Compound & Space group & System & Theory & out-of-plane strain normal to (001) [%] \\
\hline
RbCuAlN$_{2}$ & P$\bar{4}$m2 & (001)-plane biaxial strain: +1.5% & PBEsol & -0.861 \\
Ba2RuSnO6 & P4/mmm & -1% biaxial strain in the (001) plane & PBEsol & 0.642 \\
ordered Mg$_{0.2}$Zn$_{0.8}$O & I$\bar{4}$ & (001)-plane biaxial strain: -1% & PBEsol & 1.506 \\
CeLaCo2Si2 & P4mm & +0.5% biaxial strain in the (001) plane & PBEsol & -0.581 \\
GeSiO4 & I-4 & +1.5% biaxial strain in the (001) plane & PBE & -1.002 \\
Pb$_{2}$ZrNbO$_{6}$ & P4/mmm & (001)-plane biaxial strain: +2% & r2SCAN & -1.239 \\
Pb3Ti2SnO9 & P4mm & -1.5% biaxial strain in the (001) plane & PBEsol & 5.155 \\
ZrNbN$_{2}$ & P4/mmm & (001)-plane biaxial strain: -1.5% & PBEsol & 0.605 \\
MnFeNi$_{6}$ & P4/mmm & (001)-plane biaxial strain: -0.5% & PBEsol & 0.551 \\
roquesite (CuInS$_{2}$) & - & (001)-plane biaxial strain: +2% & PBE & -2.587 \\
PbSn$_{4}$Se$_{5}$ & I4/mmm & (001)-plane biaxial strain: +2.4% & PBEsol & -0.381 \\
Li2MnCoP2 & P-4m2 & -1% biaxial strain in the (001) plane & PBE & 0.686 \\
Na$_{2}$TaNbO$_{6}$ & P4/mmm & (001)-plane biaxial strain: -4.5% & PBEsol & 1.634 \\
layered perovskite Sr$_{2}$MoO$_{4}$ & I4/mmm & (001)-plane biaxial strain: +1.5% & PBEsol & -1.105 \\
Pb$_{2}$HfSnO$_{6}$ & P4/m & (001)-plane biaxial strain: -1.5% & PBEsol & 1.142 \\
CuSn$_{3}$O$_{4}$ & P4mm & (001)-plane biaxial strain: -1.6% & r²SCAN+D3(BJ) & 1.473 \\